Computed values

| Compound | Symmetry | Method | CIE L* | Redness (a*) | CIELAB b* | Metric chroma C*ab |
|---|---|---|---|---|---|---|
| Ca3Ir | Pnma, #62 | DFT-r2SCAN | 75 | 4 | 1 | 4 |
| Sc4HfAl5 | P4/mmm, #123 | DFT-r2SCAN | 76 | 1 | 2 | 3 |
| CaPd2 | P63/mmc | DFT-r2SCAN | 77 | 1 | -1 | 1 |
| Ca2TiPt4Ge3 | P-4m2, #115 | DFT-r2SCAN | 76 | -3 | 3 | 4 |
| Pd8Au2B | Imm2, #44 | DFT-r2SCAN | 81 | 0.00 | 2 | 2 |
| Ti4InGaN2 | P-6m2, #187 | DFT-r2SCAN | 79 | -2 | 4 | 4 |
| Zr4Ir2In5 | P2/m | DFT-r2SCAN | 78 | 0.00 | 3 | 3 |
| YRh3As | I4mm, #107 | DFT-r2SCAN | 80 | -2 | 2 | 3 |
| SrPd3Tl2 | P6/mmm, #191 | DFT-r2SCAN | 82 | -4 | 7 | 8 |
| Sr2Ru2Ga3 | C2/m, #12 | DFT-r2SCAN | 75 | 2 | 8 | 9 |
| Ag5Zn5Ga2 | C2/m | DFT-r2SCAN | 91 | 0.00 | 2 | 2 |
| Y4GeAsS2 | P2/m | DFT-r2SCAN | 62 | 1 | 0.00 | 2 |
| HoS | Fm-3m | DFT-r2SCAN | 92 | -5 | 25 | 25 |
| Mg5AgIn2 | Imm2, #44 | DFT-r2SCAN | 93 | 1 | 0.00 | 1 |
| Ca3Mg | P6_3/mmc, #194 | DFT-r2SCAN | 86 | 2 | 10 | 10 |
| Y2Ir4SnGe3 | P-4m2, #115 | DFT-r2SCAN | 76 | 0.00 | 8 | 8 |